DFT results

r²SCAN run on Zr2N2Te (P-3m1), neutral Te-on-Zr antisite, 30-atom cell finished: mean radial shift ⟨Δr⟩ of the defect's first neighbours (negative if inward) = 0.018 Å, maximum host-atom displacement Δr_max = 0.060 Å
r²SCAN run on W4Mo3 (R3m), neutral W vacancy (next to 1 Mo and 7 W), 28-atom cell finished: mean radial shift ⟨Δr⟩ of the defect's first neighbours (negative if inward) = -0.018 Å, maximum host-atom displacement Δr_max = 0.032 Å
r²SCAN run on Ni3AgCu2Sn2 (#115), neutral Ag-on-Cu antisite, calculated in a cell of 32 atoms finished: mean radial shift ⟨Δr⟩ of the defect's first neighbours (negative if inward) = 0.054 Å, maximum host-atom displacement Δr_max = 0.075 Å
r²SCAN run on Ca2TeO5 (C2/c), neutral Te-on-Ca antisite, 32-atom cell finished: mean radial shift ⟨Δr⟩ of the defect's first neighbours (negative if inward) = 0.086 Å, maximum host-atom displacement Δr_max = 0.328 Å
r²SCAN run on MgPd2Ag (#123), neutral Ag vacancy, calculated in a cell of 32 atoms finished: mean radial shift ⟨Δr⟩ of the defect's first neighbours (negative if inward) = -0.052 Å, maximum host-atom displacement Δr_max = 0.060 Å
r²SCAN run on Hf2ZrTiSi8 (#21), neutral Si vacancy (next to 2 Hf, 9 Si, 1 Ti and 2 Zr), calculated in a cell of 24 atoms finished: mean radial shift ⟨Δr⟩ of the defect's first neighbours (negative if inward) = -0.014 Å, maximum host-atom displacement Δr_max = 0.138 Å
r²SCAN run on ScCu2Zn10 (P-1), neutral Zn vacancy (14-fold site), 26-atom cell finished: mean radial shift ⟨Δr⟩ of the defect's first neighbours (negative if inward) = -0.008 Å, maximum host-atom displacement Δr_max = 0.086 Å
r2SCAN+rVV10 run on Ta2WMoSe8 (#1), neutral W-on-Se antisite (site 5 of 8), calculated in a cell of 24 atoms finished: mean radial shift ⟨Δr⟩ of the defect's first neighbours (negative if inward) = -0.117 Å, maximum host-atom displacement Δr_max = 0.144 Å